Compound & System & Method & Remark & Isotropic ⁷³Ge hyperfine constant [MHz] & ⁷³Ge axial hyperfine parameter b (defined by A∥ = a + 2b) [MHz] \\
\hline
rutile GeO2 & Zn substitutional on Ge, charge -1, spin 1/2, about D2h symmetry, nucleus: Ge with 6 O at 1.87 to 1.91 Å, 5.32 Å from the atom with the most spin, mean of 4 alike & DD-PBE0 on HSE06 geometries & the isotropic part lacks core polarization & 0.71 & -0.03 \\